Simulation summary

When the (11-20) 180° domain wall in R3c LiTaO3 (Y wall, +3% biaxial strain perpendicular to the polar axis) is calculated with r²SCAN+rVV10 (remark: not checked against measurements), the domain wall energy is 68.6 mJ/m², the domain-wall migration barrier per unit area is 16.6 mJ/m², the lattice depinning field of the domain wall moving as a whole, 0 K is 1.7 MV/cm, the polarisation change across the domain wall is 109.7 μC cm⁻², the expansion perpendicular to the domain wall is -1 pm and the largest Bloch-like polar displacement in the wall is 0.02 Å. We ran LDA on r²SCAN+rVV10 geometries on the (11-20) 180° domain wall in wurtzite Al0.583Lu0.417N (armchair inversion domain boundary, single random configuration of 240 sites) (remark: not checked against measurements) and found that its domain wall energy is 189 mJ/m² and its mean barrier for sideways motion of the flat domain wall by one step is 161 mJ/m². When a 180° domain wall on the (010) plane of Pca2_1 Zr0.821Ce0.179O2 (phase flip of the tetragonal pattern, polar layers coincident across the wall, Pbca-like local stacking, a single random decoration of 168 lattice sites) is calculated with r²SCAN on r²SCAN+rVV10 geometries (remark: not checked against measurements), the domain wall energy is -4 mJ/m². We ran LDA on r²SCAN+rVV10 geometries on the 180° domain wall on (100) in polar orthorhombic (Pca21) HfO2 (with the tetragonal pattern kept and the polar layers shifted by half a cell, strained across the polar axis by 0% along a and -1.5% along b) (remark: not checked against measurements; the functionals may have ended in unlike forms of the wall) and found that its domain wall energy is 558.2 mJ/m². When the 180° domain wall on (11-20) in wurtzite CuBr (the armchair inversion boundary) is calculated with r²SCAN+rVV10 (remark: not checked against measurements; the functionals may have ended in unlike forms of the wall; a lower form on the path isn't counted), the domain wall energy is -19 mJ/m².